Relaxed structures from a DFT study of these cases:
- tetrakis(dimethylamido)hafnium adsorbed on a full inhibitor layer of diethyl disulfide (bound by Et2S2 → 2 C2H5S*; 2.7 per nm²) on bare W(110)
- the reaction Hf(NMe2)4 → C8H23HfN4* + H* (by C-H scission; Hf(NMe2)4 = tetrakis(dimethylamido)hafnium) at a full inhibitor layer of diethyl disulfide (bound by Et2S2 → 2 C2H5S*; 2.7 per nm²) on bare W(110)
- the reaction [C2H5S]* + Hf(NMe2)4 → NMe2* + [C2H5S]Hf(NMe2)3 (Hf(NMe2)4 = tetrakis(dimethylamido)hafnium) at a full inhibitor layer of diethyl disulfide (bound by Et2S2 → 2 C2H5S*; 2.7 per nm²) on bare W(110)
- the reaction Hf(NMe2)4 → Hf(NMe2)3* + NMe2* (Hf(NMe2)4 = tetrakis(dimethylamido)hafnium) at a full inhibitor layer of diethyl disulfide (bound by Et2S2 → 2 C2H5S*; 2.7 per nm²) on bare W(110)
- tetrakis(dimethylamido)hafnium adsorbed on a full inhibitor layer of diethyl disulfide (bound by Et2S2 → 2 C2H5S*; 2.7 per nm²), less one molecule per cell, on bare W(110)
- the reaction Hf(NMe2)4 → Hf(NMe2)3* + NMe2* (Hf(NMe2)4 = tetrakis(dimethylamido)hafnium) at a full inhibitor layer of diethyl disulfide (bound by Et2S2 → 2 C2H5S*; 2.7 per nm²), less one molecule per cell, on bare W(110)
- the reaction Hf(NMe2)4 → C8H23HfN4* + H* (by C-H scission; Hf(NMe2)4 = tetrakis(dimethylamido)hafnium) at a full inhibitor layer of diethyl disulfide (bound by Et2S2 → 2 C2H5S*; 2.7 per nm²), less one molecule per cell, on bare W(110)
- the reaction [C2H5S]* + Hf(NMe2)4 → NMe2* + [C2H5S]Hf(NMe2)3 (Hf(NMe2)4 = tetrakis(dimethylamido)hafnium) at a full inhibitor layer of diethyl disulfide (bound by Et2S2 → 2 C2H5S*; 2.7 per nm²), less one molecule per cell, on bare W(110)

They can include metastable forms and reference structures, such as a clean host or a free molecule. Learned potentials proposed many of the starting structures, and made any amorphous part.

A slab (C20H54HfN4S6W84), relaxed in r2SCAN+rVV10 with the first 42 atoms held:
169
Lattice="12.9382 0 0 -5.9863 11.47 0 0 0 30" pbc="T T F"
W 3.862 0.273 6
W 11.586 0.819 6
W 6.373 1.365 6
W 1.159 1.912 6
W 8.883 2.458 6
W 3.669 3.004 6
W -1.545 3.55 6
W 6.179 4.096 6
W 0.965 4.643 6
W 8.69 5.189 6
W 3.476 5.735 6
W -1.738 6.281 6
W 5.986 6.827 6
W 0.772 7.374 6
W 8.497 7.92 6
W 3.283 8.466 6
W -1.931 9.012 6
W 5.793 9.558 6
W 0.579 10.104 6
W -4.635 10.651 6
W 3.09 11.197 6
W 0 0 8.235
W 7.724 0.546 8.235
W 2.51 1.092 8.235
W 10.235 1.639 8.235
W 5.021 2.185 8.235
W -0.193 2.731 8.235
W 7.531 3.277 8.235
W 2.317 3.823 8.235
W 10.042 4.37 8.235
W 4.828 4.916 8.235
W -0.386 5.462 8.235
W 7.338 6.008 8.235
W 2.124 6.554 8.235
W -3.09 7.101 8.235
W 4.635 7.647 8.235
W -0.579 8.193 8.235
W 7.145 8.739 8.235
W 1.931 9.285 8.235
W -3.283 9.832 8.235
W 4.441 10.378 8.235
W -0.772 10.924 8.235
W 1.158 1.934 10.443
W 3.671 2.985 10.445
W -1.767 6.284 10.448
W 3.275 8.442 10.441
W 3.862 0.281 10.484
W 11.597 0.832 10.472
W 6.366 1.356 10.5
W 8.896 2.466 10.468
W -1.544 3.561 10.484
W 6.178 4.088 10.483
W 0.959 4.64 10.471
W 8.678 5.18 10.465
W 3.474 5.729 10.481
W 5.99 6.828 10.471
W 0.768 7.369 10.479
W 8.493 7.924 10.477
W -1.916 9.033 10.493
W 5.788 9.549 10.473
W 0.591 10.102 10.458
W -4.634 10.654 10.481
W 3.097 11.19 10.463
W 7.798 0.581 12.622
W 2.501 1.131 12.642
W 10.235 1.617 12.649
W 4.802 4.924 12.593
W -0.4 5.474 12.64
W -3.076 7.082 12.608
W -0.599 8.15 12.618
W 1.931 9.249 12.649
W 4.479 10.392 12.587
W 6.936 11.439 12.615
W 5.024 2.235 12.709
W -0.188 2.69 12.688
W 7.522 3.293 12.712
W 2.304 3.81 12.661
W 10.033 4.37 12.693
W 7.329 5.992 12.67
W 2.154 6.602 12.702
W 4.624 7.635 12.678
W 7.168 8.764 12.685
W -3.323 9.769 12.7
W -0.745 10.916 12.776
S 1.218 5.112 14.389
S 1.06 10.631 14.416
S -2.519 11.279 14.391
S 11.121 3.08 14.515
S 6.226 7.392 14.486
S 6.337 2.578 14.762
H -0.483 7.475 15.125
H 9.799 1.132 15.229
H -2.823 6.734 15.245
H 5.556 4.806 15.371
H -0.97 9.108 15.603
H 12.206 0.646 15.766
C 10.43 1.846 15.772
H -3.39 8.327 15.781
H 6.087 9.358 15.83
C 6.007 3.978 15.925
H 8.032 4.718 15.852
H 3.512 10.488 15.936
C -0.688 8.125 16.004
H 3.013 3.737 16.148
C -2.959 7.378 16.139
C 6.314 8.326 16.11
H 1.853 1.371 16.192
C 1.298 5.025 16.244
C 1.427 10.979 16.207
C -2.474 11.465 16.236
H 7.507 0.594 16.277
H 4.306 0.725 16.411
H 9.787 2.446 16.416
H 3.406 5.435 16.407
H 7.351 8.265 16.44
C 11.574 1.174 16.488
H 0.558 4.262 16.5
H 0.26 8.231 16.541
H 2.523 9.147 16.491
H -4.59 11.171 16.542
H 5.28 3.601 16.648
C 7.302 4.387 16.597
H 0.965 5.993 16.622
C 2.677 10.223 16.591
H -2.188 10.495 16.65
C 2.158 0.464 16.72
C 2.697 4.647 16.665
H 4.319 7.775 16.696
H 9.239 6.872 16.771
N -1.711 7.561 16.849
H 0.548 10.653 16.768
H -0.74 1.899 17.016
H 7.727 3.542 17.145
C 5.329 7.761 17.11
H 11.202 0.445 17.215
H 7.142 5.201 17.311
H 5.571 6.73 17.375
H -1.516 4.629 17.579
H 2.957 10.447 17.624
H 2.742 4.472 17.744
H 2.196 0.675 17.792
H 9.835 3.928 17.894
H 5.332 8.358 18.027
C -2.201 4.325 18.378
H 8.572 8.294 18.565
H 1.781 8.513 18.694
H -1.731 3.497 18.933
Hf -1.652 7.239 18.865
H 0.215 9.297 18.954
H -4.174 9.988 19.032
N -2.522 5.445 19.24
H 2.059 6.147 19.391
C 0.912 8.553 19.366
C -4.081 8.952 19.393
N 0.271 7.261 19.499
H 8.495 4.731 19.759
N -2.742 8.65 19.856
C 1.165 6.256 20.023
H 0.662 5.288 20.071
C 9.422 5.094 20.23
H 8.111 8.813 20.19
H 1.259 8.944 20.335
H -2.356 10.572 20.663
H 9.174 5.962 20.844
H 9.777 4.296 20.898
C -2.345 9.508 20.949
H 1.514 6.508 21.036
H -1.335 9.261 21.285
H -3.019 9.4 21.812

A slab (C20H54HfN4S6W84), relaxed in r2SCAN+rVV10 with the first 42 atoms held:
169
Lattice="12.9382 0 0 -5.9863 11.47 0 0 0 30" pbc="T T F"
W 3.862 0.273 6
W 11.586 0.819 6
W 6.373 1.365 6
W 1.159 1.912 6
W 8.883 2.458 6
W 3.669 3.004 6
W -1.545 3.55 6
W 6.179 4.096 6
W 0.965 4.643 6
W 8.69 5.189 6
W 3.476 5.735 6
W -1.738 6.281 6
W 5.986 6.827 6
W 0.772 7.374 6
W 8.497 7.92 6
W 3.283 8.466 6
W -1.931 9.012 6
W 5.793 9.558 6
W 0.579 10.104 6
W -4.635 10.651 6
W 3.09 11.197 6
W 0 0 8.235
W 7.724 0.546 8.235
W 2.51 1.092 8.235
W 10.235 1.639 8.235
W 5.021 2.185 8.235
W -0.193 2.731 8.235
W 7.531 3.277 8.235
W 2.317 3.823 8.235
W 10.042 4.37 8.235
W 4.828 4.916 8.235
W -0.386 5.462 8.235
W 7.338 6.008 8.235
W 2.124 6.554 8.235
W -3.09 7.101 8.235
W 4.635 7.647 8.235
W -0.579 8.193 8.235
W 7.145 8.739 8.235
W 1.931 9.285 8.235
W -3.283 9.832 8.235
W 4.441 10.378 8.235
W -0.772 10.924 8.235
W 1.16 1.93 10.446
W 3.276 8.448 10.437
W 3.86 0.282 10.479
W 11.595 0.826 10.465
W 6.368 1.356 10.501
W 8.893 2.467 10.47
W 3.663 2.989 10.451
W -1.545 3.559 10.483
W 6.179 4.088 10.484
W 0.957 4.64 10.483
W 8.677 5.185 10.465
W 3.474 5.728 10.475
W -1.756 6.28 10.466
W 5.989 6.828 10.466
W 0.766 7.369 10.479
W 8.496 7.923 10.474
W -1.916 9.032 10.489
W 5.788 9.551 10.472
W 0.592 10.104 10.457
W -4.633 10.654 10.477
W 3.097 11.193 10.47
W 7.802 0.581 12.641
W 2.515 1.132 12.64
W 4.807 4.922 12.587
W -3.079 7.095 12.617
W -0.607 8.154 12.614
W 1.93 9.24 12.643
W 4.473 10.399 12.596
W 6.929 11.435 12.61
W 10.237 1.613 12.661
W 5.029 2.228 12.704
W -0.192 2.696 12.657
W 7.521 3.298 12.722
W 2.307 3.804 12.679
W 10.038 4.376 12.68
W -0.388 5.481 12.69
W 7.33 6 12.664
W 2.145 6.587 12.668
W 4.619 7.63 12.664
W 7.166 8.766 12.68
W -3.325 9.765 12.692
W -0.752 10.919 12.773
S 1.03 10.616 14.408
S -2.525 11.246 14.389
S 11.096 3.072 14.471
S 1.322 5.136 14.47
S 6.205 7.423 14.49
S 6.279 2.615 14.762
H 5.436 4.846 15.286
H -3.453 7.899 15.525
H -0.995 8.616 15.503
H -0.566 6.928 15.74
H 5.956 9.444 15.721
H 11.78 0.545 15.835
H 9.554 1.776 15.797
H -2.886 6.236 15.757
C 5.812 4.009 15.883
H 7.815 4.779 16.04
H 3.386 10.821 16.042
C 10.498 2.26 16.058
H 3.023 5.567 16.074
C 1.951 5.769 16.114
H 1.792 6.848 16.104
C 6.213 8.438 16.063
C 1.24 10.969 16.214
C -2.539 11.171 16.234
H 7.13 0.584 16.297
C -3.139 7.167 16.291
C -0.842 7.844 16.281
H -4.664 10.825 16.342
H 1.783 1.058 16.404
H 7.239 8.436 16.432
H 4.996 3.628 16.505
H -2.245 10.153 16.502
H 4.212 0.415 16.553
C 11.547 1.31 16.582
H 4.226 7.807 16.583
H 2.603 9.346 16.604
C 2.064 0.056 16.733
H 10.301 3.091 16.737
C 7.026 4.406 16.699
C 2.578 10.434 16.669
H 0.4 10.485 16.713
H -0.467 1.84 16.818
H 8.929 6.949 16.923
H 0.007 8.147 16.903
N -2.023 7.643 17.088
C 5.209 7.887 17.052
H 7.42 3.545 17.246
H 1.408 3.989 17.208
H 0.178 5.261 17.24
C 1.253 5.07 17.26
H 6.785 5.185 17.428
H 5.495 6.895 17.406
H 11.194 0.812 17.491
H 2.772 10.729 17.705
H 2.041 0.014 17.825
H 5.124 8.548 17.919
H -2.086 4.939 18.013
H 1.641 5.426 18.219
H 9.366 4.239 18.678
H 7.737 7.959 18.711
H 7.432 9.703 18.725
H -0.825 10.086 18.85
C 10.323 4.717 18.942
H 0.876 9.61 18.964
Hf -2.259 7.786 19.105
C 7.832 8.865 19.319
H -2.024 3.974 19.5
C -0.075 9.632 19.517
N -2.824 5.928 19.708
N -3.733 9.077 19.721
N -0.49 8.308 19.933
H -3.953 11.149 20.123
H 7.17 8.737 20.191
H 1.451 7.562 20.298
H 0.049 10.318 20.369
C -3.609 10.217 20.6
H 8.36 5.229 20.665
C 0.473 7.666 20.793
C 9.338 5.675 20.905
H -2.57 10.362 20.904
H 0.126 6.67 21.069
H 9.155 6.605 21.449
H -4.21 10.091 21.514
H 9.853 4.981 21.585
H 0.64 8.239 21.718

A slab (C12H30S6W84), relaxed in r2SCAN+rVV10 with the first 42 atoms held:
132
Lattice="12.9382 0 0 -5.9863 11.47 0 0 0 25" pbc="T T F"
W 3.862 0.273 6
W 11.586 0.819 6
W 6.373 1.365 6
W 1.159 1.912 6
W 8.883 2.458 6
W 3.669 3.004 6
W -1.545 3.55 6
W 6.179 4.096 6
W 0.965 4.643 6
W 8.69 5.189 6
W 3.476 5.735 6
W -1.738 6.281 6
W 5.986 6.827 6
W 0.772 7.374 6
W 8.497 7.92 6
W 3.283 8.466 6
W -1.931 9.012 6
W 5.793 9.558 6
W 0.579 10.104 6
W -4.635 10.651 6
W 3.09 11.197 6
W 0 0 8.235
W 7.724 0.546 8.235
W 2.51 1.092 8.235
W 10.235 1.639 8.235
W 5.021 2.185 8.235
W -0.193 2.731 8.235
W 7.531 3.277 8.235
W 2.317 3.823 8.235
W 10.042 4.37 8.235
W 4.828 4.916 8.235
W -0.386 5.462 8.235
W 7.338 6.008 8.235
W 2.124 6.554 8.235
W -3.09 7.101 8.235
W 4.635 7.647 8.235
W -0.579 8.193 8.235
W 7.145 8.739 8.235
W 1.931 9.285 8.235
W -3.283 9.832 8.235
W 4.441 10.378 8.235
W -0.772 10.924 8.235
W 1.16 1.93 10.44
W 3.283 8.448 10.441
W 3.859 0.281 10.473
W 11.595 0.826 10.466
W 6.369 1.355 10.503
W 8.892 2.465 10.471
W 3.662 2.992 10.454
W -1.545 3.559 10.48
W 6.181 4.088 10.487
W 0.956 4.641 10.486
W 8.677 5.181 10.452
W 3.476 5.728 10.475
W -1.759 6.281 10.464
W 5.987 6.827 10.466
W 0.765 7.365 10.481
W 8.492 7.921 10.477
W -1.916 9.032 10.49
W 5.789 9.552 10.473
W 0.594 10.103 10.456
W -4.632 10.654 10.473
W 3.098 11.195 10.474
W 2.515 1.133 12.627
W -0.189 2.696 12.644
W 4.802 4.921 12.585
W -3.075 7.095 12.621
W -0.613 8.149 12.618
W 1.927 9.245 12.64
W 4.475 10.401 12.603
W 6.928 11.437 12.607
W 7.804 0.591 12.65
W 10.238 1.618 12.675
W 5.033 2.216 12.703
W 7.509 3.305 12.73
W 2.308 3.808 12.686
W 10.032 4.381 12.665
W -0.393 5.486 12.719
W 7.337 6.003 12.67
W 2.146 6.593 12.661
W 4.619 7.639 12.674
W 7.156 8.767 12.669
W -3.328 9.76 12.699
W -0.757 10.917 12.77
S 11.1 3.096 14.443
S 1.017 10.613 14.391
S -2.529 11.265 14.38
S 1.299 5.181 14.468
S 6.289 7.289 14.475
S 6.228 2.651 14.781
H 5.174 4.83 15.127
H 7.727 8.835 15.658
C 5.537 4.036 15.792
H 5.347 9.693 15.849
H 11.632 0.626 15.923
H 9.56 2.117 15.992
C 6.896 8.216 16.003
C 10.576 2.491 16.135
C 1.718 5.939 16.119
H 2.805 6.054 16.116
H 1.253 6.927 16.099
H 7.432 4.965 16.208
C 1.112 10.806 16.225
H 3.236 11.161 16.197
C -2.504 11.329 16.226
H 1.913 1.326 16.309
H 4.667 3.614 16.303
H 6.799 0.369 16.416
H 2.792 9.47 16.412
H -4.648 11.134 16.412
H 4.294 0.546 16.475
C 11.544 1.448 16.639
C 5.764 9.015 16.598
H 0.37 10.117 16.637
H -2.253 10.32 16.555
C 2.137 0.341 16.723
H 7.277 7.439 16.668
C 2.519 10.492 16.679
H -0.4 1.875 16.78
H 10.548 3.384 16.762
C 6.574 4.569 16.757
H 4.96 8.362 16.947
H 1.667 4.068 17.194
H 0.127 4.938 17.178
C 1.211 5.059 17.241
H 6.93 3.777 17.421
H 6.154 5.368 17.376
H 6.116 9.612 17.444
H 11.204 1.039 17.595
H 2.136 0.405 17.814
H 2.604 10.609 17.763
H 1.45 5.5 18.212

A slab (C12H30S6W84), relaxed in r2SCAN+rVV10 with the first 42 atoms held:
132
Lattice="12.9382 0 0 -5.9863 11.47 0 0 0 25" pbc="T T F"
W 3.862 0.273 6
W 11.586 0.819 6
W 6.373 1.365 6
W 1.159 1.912 6
W 8.883 2.458 6
W 3.669 3.004 6
W -1.545 3.55 6
W 6.179 4.096 6
W 0.965 4.643 6
W 8.69 5.189 6
W 3.476 5.735 6
W -1.738 6.281 6
W 5.986 6.827 6
W 0.772 7.374 6
W 8.497 7.92 6
W 3.283 8.466 6
W -1.931 9.012 6
W 5.793 9.558 6
W 0.579 10.104 6
W -4.635 10.651 6
W 3.09 11.197 6
W 0 0 8.235
W 7.724 0.546 8.235
W 2.51 1.092 8.235
W 10.235 1.639 8.235
W 5.021 2.185 8.235
W -0.193 2.731 8.235
W 7.531 3.277 8.235
W 2.317 3.823 8.235
W 10.042 4.37 8.235
W 4.828 4.916 8.235
W -0.386 5.462 8.235
W 7.338 6.008 8.235
W 2.124 6.554 8.235
W -3.09 7.101 8.235
W 4.635 7.647 8.235
W -0.579 8.193 8.235
W 7.145 8.739 8.235
W 1.931 9.285 8.235
W -3.283 9.832 8.235
W 4.441 10.378 8.235
W -0.772 10.924 8.235
W 1.167 1.927 10.438
W 3.281 8.447 10.441
W 3.86 0.281 10.477
W 11.597 0.827 10.465
W 6.369 1.356 10.502
W 8.892 2.465 10.471
W 3.664 2.993 10.457
W -1.545 3.559 10.478
W 6.18 4.088 10.487
W 0.958 4.64 10.487
W 8.675 5.182 10.454
W 3.477 5.728 10.473
W -1.761 6.28 10.46
W 5.987 6.828 10.468
W 0.763 7.364 10.481
W 8.492 7.922 10.477
W -1.916 9.032 10.489
W 5.789 9.553 10.471
W 0.593 10.103 10.454
W -4.631 10.653 10.473
W 3.098 11.196 10.473
W 7.798 0.583 12.648
W 2.514 1.131 12.632
W -0.188 2.691 12.637
W 4.801 4.924 12.585
W -3.074 7.094 12.62
W -0.612 8.148 12.616
W 1.927 9.249 12.638
W 4.474 10.401 12.6
W 6.93 11.437 12.606
W 10.232 1.611 12.68
W 5.034 2.216 12.703
W 7.51 3.307 12.727
W 2.308 3.813 12.688
W 10.031 4.381 12.662
W -0.395 5.484 12.72
W 7.336 6.005 12.674
W 2.143 6.598 12.671
W 4.618 7.64 12.67
W 7.165 8.767 12.67
W -3.322 9.762 12.7
W -0.752 10.917 12.771
S 11.129 3.079 14.418
S 1.03 10.601 14.403
S -2.518 11.251 14.393
S 1.268 5.199 14.463
S 6.272 7.324 14.479
S 6.247 2.66 14.775
H 5.095 4.789 15.125
C 5.527 4.028 15.789
H 2.555 7.589 15.769
H 6.704 9.317 15.76
H 11.583 0.563 15.895
H 9.263 0.137 15.953
C 6.816 8.26 16.013
H 3.643 3.052 16.137
H 7.878 8.025 16.112
C 10.856 2.574 16.193
C 1.364 5.852 16.21
H 3.499 6.181 16.226
H 3.199 9.87 16.223
C 1.281 10.868 16.219
C -2.346 11.128 16.23
H 9.792 2.338 16.259
H 6.356 4.499 16.323
H 0.425 6.394 16.329
H 6.822 0.372 16.426
H -0.128 1.708 16.425
C 2.576 6.723 16.435
H -2.034 10.098 16.41
H 4.451 0.342 16.486
C 11.765 1.421 16.549
C 2.762 10.828 16.517
H -4.464 10.859 16.554
H 2.078 1.059 16.705
C 4.474 3.46 16.72
H 0.719 10.078 16.721
H 11.065 3.471 16.78
H 1.353 4.965 16.846
C 2.339 0.02 16.909
H 4.941 8.114 17.068
C 5.991 7.862 17.217
H 4.892 2.66 17.338
H 4.084 4.231 17.391
H 6.059 6.789 17.412
H 2.606 7.068 17.474
H 11.607 1.114 17.586
H 2.939 10.984 17.584
H -3.555 11.364 17.991
H 6.343 8.393 18.107

A slab (C20H54HfN4S6W84), relaxed in r2SCAN+rVV10 with the first 42 atoms held:
169
Lattice="12.9382 0 0 -5.9863 11.47 0 0 0 30" pbc="T T F"
W 3.862 0.273 6
W 11.586 0.819 6
W 6.373 1.365 6
W 1.159 1.912 6
W 8.883 2.458 6
W 3.669 3.004 6
W -1.545 3.55 6
W 6.179 4.096 6
W 0.965 4.643 6
W 8.69 5.189 6
W 3.476 5.735 6
W -1.738 6.281 6
W 5.986 6.827 6
W 0.772 7.374 6
W 8.497 7.92 6
W 3.283 8.466 6
W -1.931 9.012 6
W 5.793 9.558 6
W 0.579 10.104 6
W -4.635 10.651 6
W 3.09 11.197 6
W 0 0 8.235
W 7.724 0.546 8.235
W 2.51 1.092 8.235
W 10.235 1.639 8.235
W 5.021 2.185 8.235
W -0.193 2.731 8.235
W 7.531 3.277 8.235
W 2.317 3.823 8.235
W 10.042 4.37 8.235
W 4.828 4.916 8.235
W -0.386 5.462 8.235
W 7.338 6.008 8.235
W 2.124 6.554 8.235
W -3.09 7.101 8.235
W 4.635 7.647 8.235
W -0.579 8.193 8.235
W 7.145 8.739 8.235
W 1.931 9.285 8.235
W -3.283 9.832 8.235
W 4.441 10.378 8.235
W -0.772 10.924 8.235
W 1.149 1.934 10.438
W 3.672 2.983 10.449
W -1.761 6.287 10.446
W 3.275 8.445 10.441
W 3.855 0.271 10.486
W 11.596 0.832 10.462
W 6.364 1.357 10.502
W 8.89 2.467 10.464
W -1.547 3.561 10.488
W 6.176 4.085 10.481
W 0.963 4.637 10.464
W 8.687 5.191 10.474
W 3.475 5.729 10.477
W 5.988 6.826 10.462
W 0.776 7.368 10.471
W 8.504 7.936 10.493
W -1.933 9.031 10.512
W 5.788 9.55 10.469
W 0.59 10.096 10.452
W -4.628 10.657 10.479
W 3.1 11.191 10.46
W 7.819 0.598 12.626
W 2.477 1.11 12.612
W 10.24 1.617 12.648
W 4.786 4.909 12.592
W -0.359 5.47 12.617
W -0.568 8.178 12.606
W 7.14 8.786 12.639
W 1.942 9.259 12.649
W 4.478 10.403 12.58
W 6.955 11.44 12.613
W 5.024 2.213 12.719
W -0.198 2.682 12.688
W 7.512 3.308 12.719
W 2.297 3.823 12.653
W 10.021 4.362 12.701
W 7.298 5.992 12.655
W 2.15 6.597 12.711
W -3.114 7.121 12.699
W 4.611 7.631 12.672
W -0.707 10.898 12.767
W -3.265 9.752 12.876
H -2.055 5.752 13.683
S 3.618 0.051 14.39
S 1.202 5.087 14.404
S 6.24 7.382 14.437
S 1.093 10.68 14.41
S 11.066 2.988 14.52
H -3.615 7.203 14.625
H -0.546 8.717 14.675
S 6.32 2.642 14.772
C -3.296 8.317 14.778
H -0.87 6.975 15.083
H -4.232 8.683 15.206
H 5.353 4.828 15.28
C -0.957 8.005 15.446
H 9.636 1.322 15.559
H 12.022 0.49 15.779
N -2.296 8.373 15.816
C 5.825 4.04 15.878
H 7.779 4.937 15.916
H 6.375 9.284 15.864
C 10.441 1.941 15.958
H 2.925 2.435 15.958
H 3.39 10.588 16.045
C 6.295 8.223 16.111
C 3.83 0.5 16.171
H 4.847 0.893 16.239
H 4.171 8.049 16.197
C 1.269 10.967 16.239
C 1.132 5.085 16.268
H -0.253 8.127 16.284
H 7.237 0.582 16.356
H 1.778 1.168 16.371
C 11.574 1.134 16.545
H 1.004 4.032 16.531
H 3.272 5.208 16.479
H -2.601 5.443 16.465
H 0.224 5.632 16.529
C 2.792 1.53 16.558
H 5.076 3.625 16.56
C 7.038 4.558 16.624
H 2.441 6.756 16.571
H 7.202 7.89 16.62
H 10.02 2.66 16.662
H 2.464 9.236 16.684
C 2.555 10.321 16.7
H 0.387 10.526 16.711
H -2.216 11.03 16.723
H -0.58 1.782 16.945
C 2.376 5.704 16.855
C 5.025 7.9 16.859
H 7.502 3.754 17.203
H 5.013 6.862 17.197
H 6.771 5.363 17.316
H 11.209 0.497 17.357
H -1.512 4.525 17.518
C -2.409 5.163 17.505
H -4.25 10.656 17.476
H 2.889 1.783 17.618
H 4.904 8.551 17.731
H 2.8 10.637 17.718
H 9.686 4.545 17.846
H 2.371 5.635 17.947
Hf -2.501 8.275 17.859
H 7.07 10.126 17.913
N -2.25 6.329 18.345
C -4.831 10.18 18.273
H 0.376 7.729 18.634
N -4.306 8.868 18.587
N -1.003 9.309 18.807
H 1.117 9.332 18.763
H -0.389 11.327 19.006
H 6.782 7.996 19.124
C 0.28 8.71 19.11
H -4.82 10.854 19.145
H -2.124 11.04 19.215
C -1.133 10.619 19.407
C 7.791 8.161 19.529
C -1.945 5.975 19.717
H -1 5.415 19.789
H 8.217 7.184 19.767
H -2.733 5.346 20.159
H 0.415 8.565 20.194
H -1.844 6.871 20.339
H 7.675 8.721 20.469
H -0.995 10.586 20.498

A slab (C20H54HfN4S6W84), relaxed in r2SCAN+rVV10 with the first 42 atoms held:
169
Lattice="12.9382 0 0 -5.9863 11.47 0 0 0 30" pbc="T T F"
W 3.862 0.273 6
W 11.586 0.819 6
W 6.373 1.365 6
W 1.159 1.912 6
W 8.883 2.458 6
W 3.669 3.004 6
W -1.545 3.55 6
W 6.179 4.096 6
W 0.965 4.643 6
W 8.69 5.189 6
W 3.476 5.735 6
W -1.738 6.281 6
W 5.986 6.827 6
W 0.772 7.374 6
W 8.497 7.92 6
W 3.283 8.466 6
W -1.931 9.012 6
W 5.793 9.558 6
W 0.579 10.104 6
W -4.635 10.651 6
W 3.09 11.197 6
W 0 0 8.235
W 7.724 0.546 8.235
W 2.51 1.092 8.235
W 10.235 1.639 8.235
W 5.021 2.185 8.235
W -0.193 2.731 8.235
W 7.531 3.277 8.235
W 2.317 3.823 8.235
W 10.042 4.37 8.235
W 4.828 4.916 8.235
W -0.386 5.462 8.235
W 7.338 6.008 8.235
W 2.124 6.554 8.235
W -3.09 7.101 8.235
W 4.635 7.647 8.235
W -0.579 8.193 8.235
W 7.145 8.739 8.235
W 1.931 9.285 8.235
W -3.283 9.832 8.235
W 4.441 10.378 8.235
W -0.772 10.924 8.235
W 1.147 1.935 10.439
W 3.276 8.449 10.43
W 3.854 0.272 10.485
W 11.594 0.828 10.458
W 6.363 1.357 10.506
W 8.887 2.468 10.464
W 3.67 2.985 10.454
W -1.548 3.561 10.486
W 6.175 4.084 10.485
W 0.962 4.638 10.47
W 8.688 5.192 10.469
W 3.477 5.727 10.474
W -1.755 6.284 10.456
W 5.989 6.826 10.459
W 0.774 7.37 10.467
W 8.505 7.936 10.496
W -1.935 9.031 10.512
W 5.791 9.55 10.469
W 0.588 10.097 10.451
W -4.63 10.656 10.481
W 3.099 11.193 10.46
W 7.823 0.6 12.632
W 2.481 1.115 12.607
W 10.242 1.611 12.646
W 4.789 4.905 12.596
W -0.35 5.47 12.635
W -0.57 8.175 12.603
W 1.943 9.256 12.641
W 4.478 10.401 12.582
W 6.953 11.44 12.614
W 5.035 2.207 12.733
W -0.203 2.684 12.674
W 7.511 3.306 12.724
W 2.297 3.822 12.664
W 10.022 4.365 12.693
W 7.299 5.991 12.652
W 2.154 6.593 12.686
W -3.114 7.124 12.702
W 4.61 7.632 12.657
W 7.136 8.788 12.655
W -0.707 10.894 12.767
W -3.266 9.757 12.875
H -2.069 5.758 13.68
S 3.616 0.06 14.39
S 1.287 5.144 14.434
S 6.221 7.357 14.42
S 1.095 10.664 14.402
S 11.015 2.999 14.506
H -3.582 7.224 14.646
H -0.502 8.63 14.664
S 6.356 2.612 14.793
C -3.291 8.348 14.78
H -0.912 6.945 15.185
H -4.24 8.703 15.212
C -0.959 8 15.48
H 4.837 4.325 15.582
H 11.407 0.286 15.748
H 9.329 1.701 15.654
H 6.528 4.825 15.742
N -2.276 8.451 15.802
H 3.245 2.605 15.856
C 5.833 4.002 15.907
C 10.284 2.108 15.994
H 1.839 1.578 16.084
H 6.086 9.057 16.065
C 3.72 0.527 16.18
C 1.58 5.445 16.249
H 4.016 7.6 16.246
C 6.129 7.972 16.18
H -0.279 8.154 16.324
H 3.272 10.391 16.285
C 1.154 10.813 16.256
H 4.778 0.711 16.364
C 2.864 1.75 16.42
H 2.637 5.215 16.404
H 1.424 6.513 16.411
H 7.178 0.416 16.455
C 11.24 1.061 16.503
H -2.539 5.74 16.521
H -5.056 10.755 16.538
H 8.807 5.004 16.648
H 2.25 8.986 16.563
H 0.211 10.403 16.625
H -0.731 1.503 16.748
H 10.103 2.895 16.727
H 7.063 7.686 16.672
H -2.598 11.126 16.747
H 0.799 3.525 16.843
C 2.354 10.052 16.771
H -0.388 4.824 16.882
C 4.898 7.421 16.865
H 4.983 6.346 17.029
C 0.657 4.58 17.08
C 9.619 5.461 17.236
C 5.849 3.526 17.348
H 10.842 0.59 17.407
H 2.853 1.995 17.486
H 5.222 2.643 17.485
C -5.216 10.765 17.621
H 6.866 3.266 17.656
Hf -2.969 8.456 17.723
H 4.751 7.906 17.835
H 6.671 10.501 17.804
H 10.029 4.681 17.899
H 2.459 10.19 17.851
H 0.907 0.328 17.973
H 5.482 4.302 18.026
N 9.162 6.607 17.994
H 0.85 4.724 18.147
H 7.214 5.859 18.326
N -4.322 9.858 18.292
H -0.7 6.662 18.584
H 0.647 7.798 18.773
C 8.077 6.254 18.882
N -1.288 8.657 18.863
C -0.375 7.563 19.112
H 0.098 10.206 19.258
H 7.734 7.123 19.449
H -1.606 10.671 19.366
H 8.377 5.478 19.603
C -0.901 9.86 19.567
C -4.521 9.873 19.73
H 7.389 9.593 20.005
H -0.313 7.312 20.183
H -3.843 9.167 20.229
H -4.321 10.866 20.16
H -0.865 9.706 20.658
